First-principles data

formula & symmetry & theory & second-order elastic constant C44 [GPa] & Poisson's ratio (Voigt–Reuss–Hill average) & vL (polycrystal) [km s⁻¹] & speed of sound (shear waves, polycrystal) [km s⁻¹] & Debye temperature from elastic wave velocities [K] \\
\hline
Ba1 Bi2 La1 Pt2 & P-3m1 & SevenNet-0 (machine-learned potential) & 16.20 & 0.381 & 2.575 & 1.129 & 122.8 \\